Computed values

Nb3CaO6 (space group Immm), Zr-for-Nb substitution (6-fold site), 1 of 12 replaced
functional: r2SCAN+D3(BJ)-ATM
density of states within about 0.4 eV of the Fermi level: 0.306 states/eV per atom

Mo2TiWS8 (space group Imm2), neutral W antisite on the Mo site, cell size N_atoms = 24
functional: HSE06+D3(BJ)
density of states within about 0.4 eV of the Fermi level: 0.171 states/eV per atom

ordered Hf1.5Zr1.5In4 (space group Amm2)
functional: vdW-DF3-opt1
density of states within about 0.4 eV of the Fermi level: 0.675 states/eV per atom

ordered Ba0.5Sr0.5GaAl (space group P4mm), Li-for-Ga substitution (site 1 of 2), 1 of 8 replaced
functional: r2SCAN meta-GGA
density of states within about 0.4 eV of the Fermi level: 0.380 states/eV per atom

Fe7Ga (space group I4/mmm), neutral Fe vacancy (site 3 of 3), 32-atom cell
functional: DFT (PBEsol)
density of states within about 0.4 eV of the Fermi level: 0.979 states/eV per atom
spin polarisation near the Fermi level: 2.31 %
net spin moment of the cell: 58.37 μB
largest spin moment on one atom: 2.354 μB

InAuNiSn (space group P3m1), neutral Ni vacancy (next to 2 Au and 6 Sn), 36-atom cell
functional: r2SCAN meta-GGA
density of states within about 0.4 eV of the Fermi level: 0.465 states/eV per atom

PtSTe (space group Pm)
functional: r2SCAN+D3(BJ)+SOC
density of states within about 0.4 eV of the Fermi level: 0.318 states/eV per atom

PtLa2Ge3 (space group Pmm2), K-for-La substitution (next to 8 Ge and 4 Pt), 1 of 8 replaced
functional: r2SCAN meta-GGA
density of states within about 0.4 eV of the Fermi level: 0.390 states/eV per atom

Hf2SrN3 (space group C2/m), P-for-N substitution (4-fold site), 1 of 15 replaced
functional: r2SCAN+SOC
density of states within about 0.4 eV of the Fermi level: 0.262 states/eV per atom

ordered SrCuSi0.75Ge1.25 (space group Cm)
functional: HSE12s
density of states within about 0.4 eV of the Fermi level: 0.267 states/eV per atom

IrMoZrHf (space group F-43m), neutral Mo antisite on the Hf site, cell size N_atoms = 32
functional: r2SCAN meta-GGA
density of states within about 0.4 eV of the Fermi level: 0.676 states/eV per atom

SnAuPd2 (space group P4/mmm), neutral Pd vacancy (next to 4 Au, 4 Pd and 4 Sn), cell size N_atoms = 32
functional: DFT (PBEsol)
density of states within about 0.4 eV of the Fermi level: 0.488 states/eV per atom